Mn4RhCo3 (I4/mmm) by r2SCAN+rVV10 → average DOS within approximately ±0.4 eV of the Fermi level 0.729 states/eV per atom, spin polarisation near the Fermi level 61.37 %, highest spin moment of any atom 3.218 μB
In2GaPAs2 (P3m1), neutral Ga-on-In antisite (site 1 of 4), 48-atom cell, from the pure elements by DFT-LDA (remark: doubtful: it includes the strain energy of another functional's geometry) → defect formation enthalpy ΔHf -0.2 eV
AgCuScY (#216) by HSE12 → average DOS within approximately ±0.2 eV of the Fermi level 0.523 states/eV per atom
AgHfInS3(110) (#63), 10.5 Å thin film by BLYP → electron affinity χ 4.0 eV